First-principles data

According to r2SCAN+rVV10, CsCdAuTe2 [Cmme] has a mean net atomic charge of Cs from Bader analysis of 0.80 e, a mean net atomic charge of Cd from Bader analysis of 0.59 e, a mean net atomic charge of Au from Bader analysis of -0.27 e and a mean net atomic charge of Te from Bader analysis of -0.56 e. At the r2SCAN+rVV10 level, Y5PtTe4 [I4/mmm] shows an interband contribution to ε2 at 3 eV of 7.1 and an interband contribution to ε2 at 5 eV of 9.5.